orthorhombic LiMnSiO4 [P2_12_12_1], cutoff: 4.4, rate: 1, voltage: 5.05, barrier: 0.27 by PyBaMM → simulated cell discharge energy normalized to cathode mass 0 Wh/kg, delivered specific capacity of the positive electrode in the modeled cell 0 mAh/g